DFT results

Calculations on TcLaO4Cl (C2/m, monoclinic) with r2SCAN shifted to the HSE06 gap yield a computed absorption onset relative to the band gap of 0.14 eV, a photon energy at which the direct absorption coefficient reaches 10 μm⁻¹ of 3.79 eV, an α_direct at λ = 589 nm of 1.1 per μm and a η_max of an ideal 0.5 μm thick solar cell (direct transitions only) of 10.9 %.
Calculations on CoGd4Cl5 (C2/m, monoclinic) with r2SCAN+rVV10 shifted to the HSE06 gap yield a computed absorption onset relative to the band gap of 0.58 eV, a photon energy at which the direct absorption coefficient reaches 10 μm⁻¹ of 1.65 eV, an α_direct at λ = 589 nm of 18 per μm and a η_max of an ideal 0.5 μm thick solar cell (direct transitions only) of 12.7 %.
Calculations on Li4K2SbAs (Pmm2, orthorhombic) with r2SCAN shifted to the HSE06 gap yield a computed absorption onset relative to the band gap of 0.65 eV, a photon energy at which the direct absorption coefficient reaches 10 μm⁻¹ of 2.64 eV, an α_direct at λ = 589 nm of 2.2 per μm and a η_max of an ideal 0.5 μm thick solar cell (direct transitions only) of 20.2 %.
With r2SCAN shifted to the HSE06 gap, we obtain for stephanite (Ag5SbS4) a computed absorption onset relative to the band gap of 0.19 eV, a photon energy at which the direct absorption coefficient reaches 10 μm⁻¹ of 2.57 eV, an α_direct at λ = 589 nm of 5.4 per μm and a η_max of an ideal 0.5 μm thick solar cell (direct transitions only) of 25.3 %.